Computed values

intermetallic PdTl2 (I4/mcm, #140); r²SCAN; shear modulus μ 18 GPa; Young's modulus of elasticity 49 GPa